First-principles data

Formula & Space group & System & Theory & Remark & Result \\
\hline
Al1 B2 N4 Y1 & P3m1 & - & PBEsol & - & hole effective mass (harmonic mean over directions) 0.775 m_e \\
Mg2GeSnN4 & Pc & -1% biaxial strain in the (001) plane & PBE & - & hole effective mass (harmonic mean over directions) 0.521 m_e; strain energy 2.153 meV/atom; average in-plane normal stress (+ tensile, − compressive) -2.494 GPa \\
Na2TaAsO6 & R-3 & - & PBEsol & - & hole effective mass (harmonic mean over directions) 2.173 m_e \\
Cs3 O8 Ta1 & I$\bar{4}$2m & under biaxial strain of +3% in the (110) plane & r2SCAN & doubtful & hole effective mass (harmonic mean over directions) 4.333 m_e \\
Li6O2ClBr & P4/mmm & -1% biaxial strain in the (001) plane & r2SCAN & doubtful & hole effective mass (harmonic mean over directions) 1.162 m_e \\
PbMgS2 & R3m & at 6 GPa & LDA & doubtful & hole effective mass (harmonic mean over directions) 0.641 m_e \\
Mo1 Se3 Te1 W1 & P1 & uniaxial strain ∥ [001]: +2% & r2SCAN+rVV10 & - & hole effective mass (harmonic mean over directions) 0.959 m_e; strain energy 4.386 meV/atom; uniaxial stress (tension positive) 3.128 GPa \\
O8 Ti3 Zr1 & Cm & - & GFN1-xTB (tight binding) & doubtful & hole effective mass (harmonic mean over directions) 3.983 m_e \\
baddeleyite-type hafnium oxide & - & uniaxial strain ∥ [010]: +1% & PBE & doubtful & hole effective mass (harmonic mean over directions) 2.472 m_e \\
HfZrSiO6 & P3m1 & - & PBEsol & doubtful & hole effective mass (harmonic mean over directions) 1.324 m_e \\
Mo1 Se8 W3 & Pmm2 & - & GFN1-xTB (tight binding) & - & hole effective mass (harmonic mean over directions) 0.761 m_e \\
Mo3 S8 W1 & Pmm2 & - & PBE & - & hole effective mass (harmonic mean over directions) 0.733 m_e \\
O4 Si1 Sn1 & Pmmm & at p = 20 GPa & PBE+D3(BJ) & - & hole effective mass (harmonic mean over directions) 1.643 m_e \\
Cd1 Cl2 Ge1 O2 & Pmm2 & - & LDA & doubtful & hole effective mass (harmonic mean over directions) 1.120 m_e \\
Cl8 S2 Sb2 Zn3 & C2/m & - & PBEsol & - & hole effective mass (harmonic mean over directions) 1.481 m_e \\
Ba1 F6 Te1 & Fdd2 & - & PBEsol & doubtful & hole effective mass (harmonic mean over directions) 4.734 m_e \\
In6 S3 Se2 Te1 & Cm & uniaxial strain ∥ [100]: -3.6%, transverse dimensions constant & r2SCAN+D3(BJ) & - & hole effective mass (harmonic mean over directions) 0.269 m_e \\
Ba1 O6 Pb2 Sr1 & Imm2 & under +1.5% shear between [100] and [010] & WC & - & hole effective mass (harmonic mean over directions) 2.147 m_e; strain energy 0.287 meV/atom; shear stress τ 0.393 GPa \\
Zr3SiO8 & Immm & on the lattice of Sn3SiO8 & SCAN & - & hole effective mass (harmonic mean over directions) 1.676 m_e \\
hafnium silicate & C2 & - & LDA & doubtful & hole effective mass (harmonic mean over directions) 2.059 m_e \\
N-phase sodium niobate & - & - & optB86b-vdW & doubtful & hole effective mass (harmonic mean over directions) 2.919 m_e \\
double perovskite strontium magnesium tungstate & I4/m & uniaxial strain ∥ [001]: +1.6%, transverse dimensions constant & PBEsol & doubtful & hole effective mass (harmonic mean over directions) 2.075 m_e \\
defect chalcopyrite CdAl$_{2}$Te$_{4}$ & - & under biaxial strain of -3% in the (001) plane & r2SCAN+rVV10 & - & hole effective mass (harmonic mean over directions) 0.292 m_e \\
H1 I2 Mg1 Na1 & P2/m & - & PW91 & - & hole effective mass (harmonic mean over directions) 0.733 m_e \\
Ga1 In1 N2 & Cm & - & PBE & doubtful: the gap is so narrow that the bands may be inverted & hole effective mass (harmonic mean over directions) 0.089 m_e \\
O6 Sn1 Sr1 Ti2 & P4mm & - & PBE & - & hole effective mass (harmonic mean over directions) 0.690 m_e \\
Cl5 K3 Rb2 & C2/m & under biaxial strain of +1% in the (001) plane & PBEsol & doubtful & hole effective mass (harmonic mean over directions) 1.360 m_e \\
H2 Ni1 O2 & - & 2D form & r2SCAN & - & hole effective mass (harmonic mean over directions) 1.163 m_e; maximum site-projected spin moment 1.687 μ_B \\
Hf1 S6 Zr2 & P$\bar{3}$m1 & under +2.25% shear between [1$\bar{1}$00] and [11$\bar{2}$0] & r2SCAN+D3(BJ) & - & hole effective mass (harmonic mean over directions) 0.781 m_e; strain energy 2.114 meV/atom; shear stress τ 1.338 GPa \\
Cd1 O4 Sn1 Zn2 & Pm & - & optB88-vdW & - & hole effective mass (harmonic mean over directions) 1.400 m_e \\
cubic CaTiO3 & Pm-3m & - & mBJ & doubtful & hole effective mass (harmonic mean over directions) 1.348 m_e \\
Ca1 Mg1 O6 Ti2 & I$\bar{4}$2m & - & PBEsol & - & hole effective mass (harmonic mean over directions) 0.888 m_e \\